Calculations on Cd$_5$FeZr$_6$ [Immm, No. 71] with LDA yield a density of states within about 0.4 eV of the Fermi level of 0.809 states/eV per atom.